DFT results

* CdPbSSe in P-6m2, on the lattice of MgPbSSe: LDA frequency of the lowest Γ-point optical mode (negative values denote imaginary frequencies) 38.01 1/cm
* Hf<sub>2</sub>NbAg in P4/mmm: PET-MAD-S 1.6 (machine-learned potential) frequency of the lowest Γ-point optical mode (negative values denote imaginary frequencies) 91.41 1/cm